Crystal & Case & Theory & Remark & Result \\
\hline
amorphous In-Ga-O with In:Ga = 2:1 & O atom (bonded to 3 In and 1 Ga at 1.85 to 2.40 Å), pristine, quenched model 6 & r²SCAN with semicore states & such values missed their lab check; a learned potential made the glass & quadrupole coupling C_Q of ¹⁷O 2.20 MHz \\
amorphous Ga-Zn-O with Ga:Zn = 1:1 & O atom (bonded to 3 Ga and 1 Zn; 3.53 Å from the defect) at an O vacancy (charge +2; the missing O was bonded to 1 Ga and 3 Zn; nearest metals Ga at 2.1 Å, Zn at 2.2 Å, Zn at 2.3 Å, Zn at 2.4 Å and Zn at 3.7 Å) & r²SCAN & such values missed their lab check; a learned potential made the glass; the sign means little, as η is near 1 & quadrupole coupling C_Q of ¹⁷O 2.41 MHz; field-gradient asymmetry η 0.95 \\
non-crystalline In–Ga–Zn oxide with [In]:[Ga]:[Zn] = 1:4:1 & O atom (bonded to 2 Ga and 1 Zn; 2.96 Å from the defect) at an O vacancy holding one H (charge -1; as H on metal; the missing O was bonded to 2 Ga and 1 Zn; nearest metals Zn at 1.6 Å, Ga at 1.7 Å, Ga at 1.9 Å, Ga at 3.2 Å and Ga at 3.2 Å) & HSE06 on r²SCAN geometries & such values missed their lab check; a learned potential made the glass; metals trap two of the electrons, and in HSE06 such forms are almost never as stable as charge +1 & quadrupole coupling C_Q of ¹⁷O 5.04 MHz \\
amorphous In-Ga-O with In:Ga = 1:2 & O atom (bonded to 1 In and 2 Ga; 2.84 Å from the defect) at an O vacancy (charge +2; the missing O was bonded to 3 Ga; nearest metals Ga at 1.9 Å, Ga at 2.2 Å, Ga at 2.6 Å, In at 2.8 Å and Ga at 3.1 Å) & HSE06 on r²SCAN geometries & such values missed their lab check; a learned potential made the glass; includes a lasting rearrangement of the glass; the sign means little, as η is near 1 & quadrupole coupling C_Q of ¹⁷O 5.33 MHz \\
amorphous In-Ga-O with In:Ga = 1:5 & O atom (bonded to 1 In and 2 Ga; to 2 Ga without the defect; 2.88 Å from the defect) at interstitial H (charge -1; as H on metal; nearest metals In at 1.8 Å, Ga at 2.5 Å, Ga at 2.7 Å, Ga at 2.9 Å and Ga at 3.0 Å) & LAK on r²SCAN geometries & such values missed their lab check; a learned potential made the glass; usually not the lowest form at this charge; the sign means little, as η is near 1 & quadrupole coupling C_Q of ¹⁷O -3.93 MHz \\